* YAgAl3 in I4mm: r2SCAN bare conduction-electron plasma energy Ep 3.94 eV, smallest eigenvalue of the unscreened plasma frequency tensor 2.52 eV, lowest plasmon excitation energy 13.48 eV, −Re(ε)/Im(ε) at a wavelength of 633 nm 0.03, fraction of incident sunlight absorbed by an opaque specimen 41 %, visible light transmittance of a 10 nm film 18 %